Calculations on a 2D sheet of platinum(IV) selenide (biaxially strained in plane by +1.5%) with DFT (PBE) yield a CBM depth below vacuum of 4.36 eV.
Calculations on a 2D sheet of LiSbSe2 (biaxially strained in plane by +2%) with DFT-LDA yield a CBM depth below vacuum of 5.09 eV.
With HSE06 hybrid DFT, we obtain for a 2D sheet of lead monosulfide a CBM depth below vacuum of 2.51 eV.
Calculations on a 2D sheet of stannic selenide (+1.2% in-plane uniaxial strain perpendicular to the shortest lattice vector) with WC yield a CBM depth below vacuum of 5.30 eV.
With r2SCAN+D3(BJ), we obtain for a sheet of Bi2Te2Se (+0.8% biaxial strain in its plane) a CBM depth below vacuum of 4.58 eV.
With PBE0@PBE, we obtain for a 2D sheet of gallium monoselenide (biaxially strained in plane by +0.75%) a CBM depth below vacuum of 3.28 eV.
With LAK, we obtain for a 2D sheet of SnGePCl (biaxially strained in plane by +1.5%) a CBM depth below vacuum of 4.31 eV.
Calculations on a 2D sheet of GaAlTe2 (biaxially strained in plane by -1.6%) with PBE+D3(BJ) (remark: doubtful) yield a CBM depth below vacuum of 3.48 eV.
With HSE06 hybrid DFT, we obtain for a 2D sheet of Cd2ZnCl6 (biaxially strained in plane by +2.4%) a CBM depth below vacuum of 3.09 eV.
Calculations on a 2D sheet of MoSSe with PBE0@PBE (remark: doubtful) yield a CBM depth below vacuum of 3.62 eV.
With RPBE, we obtain for a 2D sheet of CaCdCl4 a CBM depth below vacuum of 4.04 eV.
Calculations on a 2D sheet of tungsten(IV) telluride (biaxially strained in plane by +1%) with HSE06@PBE yield a CBM depth below vacuum of 3.29 eV.
Calculations on a sheet of InS (+0.5% biaxial strain in its plane) with DFT-LDA yield a CBM depth below vacuum of 4.01 eV.
Calculations on a 2D sheet of tin(II) sulfate (biaxially strained in plane by -0.5%) with DFT (PBE) yield a CBM depth below vacuum of 3.59 eV.
Calculations on a 2D sheet of GeSb2S4 (+2.4% in-plane uniaxial strain perpendicular to the shortest lattice vector) with r2SCAN+rVV10 (remark: doubtful) yield a CBM depth below vacuum of 5.07 eV.
Calculations on a 2D sheet of B2PN (uniaxially strained by +0.8% along a shortest lattice vector) with DFT (PBE) yield a CBM depth below vacuum of 3.20 eV.